We ran MACE-MPA-0 (machine-learned potential) on tetragonal In4NiCoSc6 (I4/mmm, tetragonal) and found that its aggregate shear-wave velocity V_S is 2.525 km/s and its Debye temperature from elastic constants is 307.7 K. We ran PBEsol+DMFT on tetragonal Ir6FeMo (P4/mmm, tetragonal) (remark: not the ground state) and found that its largest long-lived d-shell local moment in the paramagnetic state is 2.193 μB and its largest instantaneous d-shell moment m_inst is 2.585 μB. We ran DFT-PBEsol on rhombohedral Al4NiGdGe2 (R-3m, rhombohedral) (remark: doubtful) and found that its spin polarization P close to the Fermi level is -9.24 %. When a (100)-oriented surface of monoclinic Zn6S5Te (C2, monoclinic) (17.4 Å thin film) is calculated with HISS, the conduction band minimum below the vacuum level is 3.28 eV. When trigonal NiBa2F6 (P-3m1, trigonal) is calculated with hybrid DFT (HSE06), the unit-cell parameter a is 5.778 angstrom, the cell length c is 4.520 angstrom, the density is 5.684 g/cm^3, the mean distance to the closest neighbouring atom is 2.180 angstrom and the closest atom–atom distance is 2.009 angstrom. When a (001)-oriented surface of orthorhombic GaK (Pnma, orthorhombic) (12.7 Å thin film) is calculated with DFT-PBEsol (remark: doubtful), the density of states within about 0.2 eV of the Fermi energy is 0.537 states/eV per atom. We ran HSE06+D3 on a 2D slab of monoclinic Zr2Hf3SSe9 (Cm, monoclinic) (N = 2 layers) and found that its cleavage energy is 0.26 J/m2. When trigonal SnCa2Te3 (P-3m1, trigonal) is calculated with DFT (r2SCAN), the ΔH_f is -1.34 eV atom⁻¹. We ran vdW-DF-cx on 2H-AlAgO2 and found that its calculated width of the largest electronic gap close to E_F is 1.536 eV and its calculated energy gap between occupied and unoccupied states is 1.536 eV. When AlAgO2 (orthorhombic β, Pna21) is measured, the band gap is 2.95 eV. We ran DFT-PBEsol on a neutral He interstitial in MnCo7 (Fm-3m) (32-atom cell, Co-rich) and found that its formation energy E_f is 4.62 eV. We ran r²SCAN+D3(BJ)-ATM on a neutral K interstitial in KTiPSe5 (P-1) (32-atom cell) and found that its total magnetic moment per cell is 1 μB and its largest local magnetic moment (spin contribution) is 0.456 μB. When v_In^{×} in tetragonal InBa5Si2 (I4/mcm, tetragonal) (pure-element reservoirs, 32-atom supercell) is calculated with r²SCAN+rVV10, the formation energy E_f is 1.41 eV. We ran BLYP on a (010)-oriented surface of monoclinic Cd2Cs2SPo2 (C2/m, monoclinic) (9.4 Å thin film) (remark: doubtful: it includes the strain energy of another functional's geometry) and found that its surface energy γ is 0.20 J/m2. When the (101) surface of rutile MoO2 (P42/mnm) (7.8 Å film) is calculated with DFT (r2SCAN) (remark: doubtful), the surface energy γ is 1.52 J/m2. When orthorhombic IrFe5 (Cmmm, orthorhombic) is calculated with SevenNet-l3i5 (machine-learned potential), the mean atomic volume is 12.0 A^3/atom. When a (110)-oriented surface of cubic RuTlCs2F6 (Fm-3m, cubic) (6.5 Å thin film) is calculated with DFT (r2SCAN), the conduction band minimum below the vacuum level is 2.93 eV. We ran hybrid DFT (HSE06) on a neutral Zr vacancy in a sheet of ZrBrCl (36-atom cell) (remark: doubtful: the run may have ended in a false, metastable or unconverged electronic or spin state) and found that its conduction band minimum below the vacuum level is 4.44 eV. When Pt_Pd in orthorhombic Sn2CuPdLa (Cmme, orthorhombic) (1/6 substitution) is calculated with PET-OMat-S (machine-learned potential), the energy of substitution is -0.27 eV. We ran DFT (r2SCAN) on a (110)-oriented surface of tetragonal Ni3RuY4 (P4/mmm, tetragonal) (7.1 Å thin film) and found that its WF is 3.46 eV. We ran HSE12s on a (100)-oriented surface of monoclinic Rh7Nb3 (C2/m, monoclinic) (6.9 Å thin film) and found that its WF is 3.89 eV. When orthorhombic Cd3Mg2S3Se2 (Imm2, orthorhombic) is calculated with hybrid DFT (HSE06), the unit-cell parameter a is 4.182 angstrom, the length of lattice vector b is 4.189 angstrom, the cell length c is 29.30 angstrom, the density is 4.140 g/cm^3, the mean distance to the closest neighbouring atom is 2.531 angstrom and the closest atom–atom distance is 2.468 angstrom. When tetragonal GaCa5 (P4/mmm, tetragonal) is calculated with DFT (r2SCAN), the ΔH_f is -0.16 eV atom⁻¹. When triclinic SnHgAgLiS3Te (P1, triclinic) is calculated with DFT (r2SCAN), the CBM effective mass is 0.16 m0. We ran DFT (r2SCAN) on a neutral V vacancy (site 1 of 2) in V3GaN (Cmcm) (30-atom cell, from the pure elements) and found that its formation energy E_f is 2.17 eV. When Al_In^{×} in orthorhombic Al5In2Sb7 (Imm2, orthorhombic) (supercell of 28 atoms) is calculated with DD-PBE0, the calculated width of the largest electronic gap close to E_F is 1.435 eV and the calculated energy gap between occupied and unoccupied states is 1.435 eV. We ran hybrid DFT (HSE06) on Ag3AuIn8 (P422) and found that its ΔH_f is -0.09 eV atom⁻¹. We ran hybrid DFT (HSE06) on tetragonal SnCdCu2Te4 (I-42m, tetragonal) (remark: doubtful) and found that its calculated width of the largest electronic gap close to E_F is 0.686 eV. We ran PET-MAD-S 1.6 (machine-learned potential) on a (100)-oriented surface of tetragonal SnIrBaGe (P4/nmm, tetragonal) (8.4 Å thin film) and found that its surface energy γ is 0.71 J/m2. We ran hybrid DFT (HSE06) on the (110) surface of NiBi2 (Pa-3) (6.9 Å film) and found that its calculated band-gap energy is 0.00 eV. We ran hybrid DFT (HSE06) on tetragonal Zn2RhTa (P4mm, tetragonal) and found that its density of states within about 0.4 eV of the Fermi energy is 0.264 states/eV per atom. We ran hybrid DFT (HSE06) on v_O^{×} in layered antiperovskite Li7O2Br3 (I4/mmm, tetragonal) (supercell of 24 atoms) and found that its average displacement of first-nearest-neighbor atoms away from the defect site is 0.118 angstrom and its largest displacement of a host atom is 0.249 angstrom. When Mo_Ti (site 1 of 3) in tetragonal Ti3HfC2N2 (P4mm, tetragonal) (1/12 substitution) is calculated with TASK, the density of states within about 0.4 eV of the Fermi energy is 0.291 states/eV per atom.